O-vacancy defect in a-In-Ga-Zn-O of metal composition In:Ga:Zn = 3:2:1 (atomic), n = 29 electron-trap sites, EF = E_CBM by HSE06 (relaxed in HSE06) (remark: a learned potential made the glass; not checked against measurements) => share of sites whose stable charge is +2 72 %, share of sites whose stable charge is 0 28 %
an O vacancy in amorphous In-La oxide (In:La = 5:1), 12 sampled sites that can trap electrons, Fermi level at the conduction band minimum by HSE06 (remark: a learned potential made the glass; not checked against measurements) => share of sites whose stable charge is +2 83 %, share of sites whose stable charge is 0 17 %
doubly H-occupied O vacancy in amorphous indium gallium oxide (In/Ga = 1/5), n = 8 electron-trap sites, EF = E_CBM by r2SCAN (remark: a learned potential made the glass; not checked against measurements) => share of sites whose stable charge is +2 88 %, share of sites whose stable charge is 0 12 %